## Mn1 Re1 Rh6 in P4/mmm
r2SCAN+DMFT at 600 K with a fixed double counting, paramagnetic results
DMFT gap in the paramagnetic phase: 0.0 eV
maximum DMFT instantaneous local moment √⟨m_z²⟩: 3.84 Bohr magnetons
largest long-lived local moment along one axis in paramagnetic DMFT: 3.68 Bohr magnetons